DFT results

## BiLi2CsBr6 [#148], (11-20)-oriented surface, 10.4 Å thick film
HISS results
theoretical smallest direct gap: 4.167 eV

## Nb4Ta3 [#139], (110)-oriented surface, 11.6 Å thick film
HSE12s results
remark: doubtful: it includes the strain energy of another functional's geometry
surface energy: 2.46 J/m2

## Pt7ZnCu [P312]
PET-OMAD-S (machine-learned potential) results
shear modulus (Hill average): 71.01 GPa
Young's modulus (Hill average): 193.7 GPa
highest zone-centre vibration of the computed cell: 200.6 cm⁻¹
energy of mixing from Pt7Cu2 and Pt7Zn2 in the P-31m structure: -10.16 meV/atom
Poisson's ratio (Hill average): 0.364
longitudinal speed of sound in a polycrystal: 4.171 km/s

## TiPdNi4 [F-43m], neutral Ti-on-Pd antisite, 24-atom cell
OFR2 results
density of states within about 0.4 eV of the Fermi level: 0.940 states/eV per atom

## rutile-type CaCl2, (101)-oriented surface, 13.9 Å thick film
r²SCAN results
remark: doubtful: the cells may differ in a second way, such as a distortion that only some of them made, so their differences needn't come from the stated change
surface energy: 0.35 J/m2

## HfSn2PtSe8 [Cm], sheet, 2 layers
r²SCAN+D3(BJ) results
ionization potential: 5.95 eV

## Al3Cu7Ru2 [#156], Va_Cu^0 defect (next to 3 Al and 8 Cu), cell size N_atoms = 36
MS1 results
density of states within about 0.4 eV of the Fermi level: 0.487 states/eV per atom

## NiBa2N2 [#139], (001)-oriented surface, 12.6 Å thick film
r²SCAN+rVV10 results
magnetic moment: 0.40 μB/atom